DFT results

crystal, space group, method, remark, result, observed
CoCr3, #223, rSCAN, doubtful: it includes the strain energy of another functional's geometry, ΔH_f 0.28 eV/atom, -
Sr2Ta2O7, C2/m, WC, -, calculated minimum direct band gap 4.666 eV, Sr2Ta2O7 (Cmcm): band gap = 4.6 eV (powder)